Simulation summary

We ran GGA-PBEsol on Y2InO (R-3m) and found that its elastic constant C13 is 59.92 GPa, its elastic constant C33 is 158.5 GPa, its elastic constant C44 is 61.41 GPa, its Drude plasma energy (mean over directions) is 3.948 eV, its Drude plasma energy (in the basal plane) is 4.495 eV and its Drude plasma energy (along c) is 2.520 eV.